When an In₀.₁₂₅Al₀.₃₇₅Ga₀.₅As/InP heterostructure on In₀.₅Ga₀.₅As(001) is calculated with HSE06 + SOC, the electron barrier from In₀.₁₂₅Al₀.₃₇₅Ga₀.₅As into InP is -0.242 eV, the hole barrier from In₀.₁₂₅Al₀.₃₇₅Ga₀.₅As into InP is 0.372 eV, the calculated energy gap of In₀.₁₂₅Al₀.₃₇₅Ga₀.₅As is 1.26 eV and the calculated energy gap of InP is 1.39 eV.